formula  symmetry  functional  result
Cs2NaPuBr5  Cmc21  r²SCAN+U  site moments (Pu) 5.61 μB
SrLaZn10  Pmmm  r²SCAN  mean Bader basin volume (Sr) 18.8 Å³; mean Bader basin volume (La) 22.8 Å³; mean Bader basin volume (Zn) 17.5 Å³
Pt2Cu2Zn7  Imm2  r²SCAN  interband ε2 (3 eV) 12; interband ε2 (5 eV) 6.2
PbSe3  Pnma  r²SCAN+rVV10  bulk over shear modulus 2.98; longitudinal sound speed 2.45 km/s; transverse sound speed 1.18 km/s; mean sound speed 1.32 km/s; Debye temperature 129 K; minimum lattice thermal conductivity 0.29 W/(m K)
BiSnF7  P21/c  r²SCAN  energy above hull 0.0 meV/atom; cohesive energy 3.98 eV/atom; density 5.48 g/cm³; formation energy with spin-orbit coupling -2.605 eV/atom
Rb5Hf2F13  C2/m  r²SCAN  electron mass (at 9° from a) 0.58 m_e; electron mass (at 9° from the normal to the ab plane) 0.59 m_e; electron mass (along b) 0.61 m_e
HfNb2Ge2  P4/mbm  r²SCAN  calculated band gap with spin-orbit coupling 0.00 eV
Mg3Pd2Au3  Pmmm  r²SCAN  unscreened plasma energy of free electrons 6.58 eV; least unscreened plasma energy over polarisations 5.77 eV; plasmonic quality −ε1/ε2 at 633 nm 0.75; sunlight absorbed by an opaque piece 28 %; daylight through a 10 nm film 33 %; width of hyperbolic range 0.00 eV